Calculated properties

## La2Pd2Pb (P4/mbm)
r²SCAN results
unscreened Drude plasma energy: 3.59 eV
minimum Drude plasma frequency over polarization directions: 3.24 eV
energy of the lowest-lying plasmon: 9.04 eV
αs (opaque sample): 45 %
daylight transmission at 10 nm thickness: 34 %
spectral width of the hyperbolic regime: 0.00 eV